crystal  space group  method  result
orthorhombic Ba3MnN4  Pbca  DFT-r2SCAN  saturation magnetisation μ_0M_s 0.074 T; degree of spin polarisation at the Fermi energy 100 %
Zr3Co8Au  P3m1  DFT-r2SCAN  saturation magnetisation μ_0M_s 0.73 T; degree of spin polarisation at the Fermi energy -43 %
triclinic BaBi7Ti6O24  P1  DFT-r2SCAN  saturation magnetisation μ_0M_s 0.023 T
cubic Mn22CoC6  Fm-3m  DFT-r2SCAN  saturation magnetisation μ_0M_s 0.037 T; degree of spin polarisation at the Fermi energy 2 %
tulameenite (FePt2Cu)  -  DFT-r2SCAN  saturation magnetisation μ_0M_s 0.81 T; degree of spin polarisation at the Fermi energy -41 %
hexagonal VMo3Se8  P-6m2  r²SCAN+rVV10  saturation magnetisation μ_0M_s 0.047 T; degree of spin polarisation at the Fermi energy -44 %
KMo3O6(PO4)2  P21/m  r²SCAN+U  saturation magnetisation μ_0M_s 0.042 T
orthorhombic Zr2Co3Pt3  Pmmm  DFT-r2SCAN  saturation magnetisation μ_0M_s 0.26 T; degree of spin polarisation at the Fermi energy -80 %
monoclinic ScNpBr6  C2/m  r²SCAN+rVV10  saturation magnetisation μ_0M_s 0.18 T
Cs2TlUCl6  Pmmn  r²SCAN+U  saturation magnetisation μ_0M_s 0.088 T
hexagonal ordered Ti3In0.5Al0.5  P-6m2  DFT-r2SCAN  saturation magnetisation μ_0M_s 0.003 T; degree of spin polarisation at the Fermi energy -1 %
Co8Rh  I4/mmm  DFT-r2SCAN  saturation magnetisation μ_0M_s 1.83 T; degree of spin polarisation at the Fermi energy -61 %
Ce6PuMg2  C2/m  DFT-r2SCAN  saturation magnetisation μ_0M_s 0.18 T; degree of spin polarisation at the Fermi energy 33 %
monoclinic Nb15MoO41  C2  DFT-r2SCAN  saturation magnetisation μ_0M_s 0.015 T; degree of spin polarisation at the Fermi energy -71 %
BaTi4Te8  R-3m  r²SCAN+rVV10  saturation magnetisation μ_0M_s 0.058 T; degree of spin polarisation at the Fermi energy 86 %
Na3Ag3CuF8  C2/m  r²SCAN+U  saturation magnetisation μ_0M_s 0.055 T